Simulation summary

| crystal | space group | system | method | remark | result |
|---|---|---|---|---|---|
| wurtzite ZnO | P6₃mc, No. 186 | V_O, charge +1, spin 1/2, about C3v symmetry, nucleus: Zn with 4 O at 1.96 to 2.01 Å, 5.26 Å from the atom with the most spin, mean of 3 alike | r2SCAN on HSE06 geometries | this charge is never the stable one | quadrupole coupling eQVzz/h of ⁶⁷Zn 7.90 MHz; net spin on the atom (in its Voronoi cell) 0.003 electrons |
| gaseous TaCl4(OCH2CF3) | - | name: tetrachloro(2,2,2-trifluoroethoxo)tantalum | ωB97X-D3(BJ) | - | zero-point energy 1.460 eV |
| pristine W(110) | - | HfCl4 adsorbed on a full inhibitor layer of CF3COOH (bound by CF3COOH → C2OF3* + O* + ½ H2; 3.4 per nm²), 1.48 nm² cell | rev-vdW-DF2//r2SCAN+rVV10 | not checked against measurements | molecular adsorption energy (negative if bound) -0.92 eV |
| uncovered Mo(110) compared with a NH₂/NH₃ (3:1)-terminated AlN(0001) surface, one group per top Al atom | - | initial uptake of MoCl5 after the inhibitor (dimethylamino)trimethylsilane (100 Pa; a full layer wherever it stays), precursor at 10 Pa | transition-state theory on rev-vdW-DF2//r2SCAN+rVV10 (no better than guessing on published processes) | this method missed its lab check on sticking probabilities; first steps on ideal surfaces, not a film's selectivity; this approach missed its lab check on selectivity; uptake on AlN may be too low; uptake on Mo(110) may be too high | log10 of the uptake rate on Mo(110) over that on AlN (250 °C) 4.6; log10 of the uptake rate on Mo(110) over that on AlN (400 °C) 4.7; log10 of the uptake rate on Mo(110) over that on AlN (550 °C) 4.7 |
| Tc–Tc pair (neutral atoms, isolated) | - | lowest electronic state found | scalar-relativistic r2SCAN | - | highest occupied orbital energy (0.7 Å apart) -4.02 eV; highest occupied orbital energy (0.8 Å apart) -4.29 eV; highest occupied orbital energy (0.9 Å apart) -4.15 eV; highest occupied orbital energy (1 Å apart) -4.17 eV; highest occupied orbital energy (1.1 Å apart) -3.63 eV; highest occupied orbital energy (1.2 Å apart) -3.47 eV |
| anatase TiO₂ supercell of 16 formula units with 2 Ti replaced by La and 1 O vacancy | - | lowest arrangement found, stress-free, space group P1 | HSE06 on r2SCAN+rVV10 geometries | not checked against measurements; the anatase cell is partly reconstructed; functionals give different space groups | calculated band gap 3.67 eV |
| hydrogen-passivated Si(100)-2×1 surface with a single H on every dimer atom | - | Si atom (in Cl5Si2; bonded to 2 Cl and Si, and to Si of the surface) of the adsorbed product of the step Si-H* + Si2Cl6 → Si-Si(SiCl3)Cl2* + HCl (SiCl3 = trichlorosilyl), coverage 0.85 per nm² | HSE06 ΔSCF on r2SCAN+rVV10 geometries | its lab check passed, but had no case like this; the product may have lower forms | core-level Si 2p3/2 binding energy (from the vacuum level of the adsorbate-free surface, calibrated to one measured line) 106.39 eV; core-level Si 2p3/2 binding-energy shift (relative to the substrate's own line) 2.48 eV |
| amorphous indium gallium zinc oxide with an atomic ratio of In:Ga:Zn = 3:1:2 | - | O atom (bonded to 3 In and 1 Zn; 2.90 Å from the defect) at interstitial H (charge -1; as a hydroxyl; nearest metals Zn at 2.3 Å, Ga at 2.4 Å, Zn at 2.7 Å, In at 2.8 Å and Ga at 2.8 Å) | DFT-r2SCAN | not checked against measurements; a learned potential made the glass; it may ionize in a larger cell; metals trap two of the electrons, and in HSE06 such forms are almost never as stable as charge +1; includes a lasting rearrangement of the glass; without the cell's charged background, about 0.2 eV higher per unit of positive charge; with the core hole its sign may differ | initial-state O 1s binding-energy shift (relative to its element's mean in the defect-free film) 0.28 eV; initial-state O 1s binding-energy shift (relative to the same atom without the defect) 0.07 eV |